Simulation summary

TlMn2Cl5 in Cmcm was studied in r2SCAN+U+rVV10, where its m*_DOS (electrons) equals 5.0 mₑ, its 300 K effective density of conduction-band states NC equals 2.8e+20 cm⁻³, its ΔE to next CB (same spin) equals 0.00 eV, its effective mass of holes equals 14 mₑ, its hole density-of-states effective mass equals 12 mₑ and its effective density of states in the valence band at 300 K equals 1.1e+21 cm⁻³.
Within DFT-r2SCAN, NaAg2LuF8 in I422 is found to have a m*_DOS (electrons) of 38 mₑ, a 300 K effective density of conduction-band states NC of 5.9e+21 cm⁻³, a ΔE to next CB (same spin) of 0.00 eV, a hole density-of-states effective mass of 38 mₑ, an effective density of states in the valence band at 300 K of 6e+21 cm⁻³ and a separation of the two highest valence bands in the VBM spin channel of 0.00 eV.